Calculated properties

Compound & Symmetry & System & Theory & Volume [A^3/atom] \\
\hline
tetragonal TaNi$_6$Cd & #123 & - & r2SCAN+rVV10 & 12.1 \\
tetragonal titanium orthosilicate & #82 & +2% biaxial strain in the (001) plane & SevenNet-0 (machine-learned potential) & 21.1 \\
rhombohedral C$_3$GeSi$_6$ & #160 & - & HISS & 13.8 \\
orthorhombic SrGa$_2$Al$_4$ & #65 & - & PET-OMAD-S (machine-learned potential) & 19.5 \\
orthorhombic Ru$_4$NiPdAl$_4$ & #38 & - & PBEsol & 13.2 \\
trigonal GaAlBP$_3$ & #156 & - & MS1 & 17.5 \\
tetragonal CaSiO$_2$S & #99 & - & r²SCAN & 13.4 \\
triclinic CaMnBrCl$_5$ & #1 & - & r2SCAN+rVV10 & 26.4 \\